First-principles data

Task: estimate the r²SCAN+rVV10 result for O2 adsorbed on bare Ag(111) (coverage 0.87 per nm², intact).
Answer: closest bonding distance of adsorbate O to surface Ag 2.34 Å and maximum change in O–O bond length upon adsorption 0.079 Å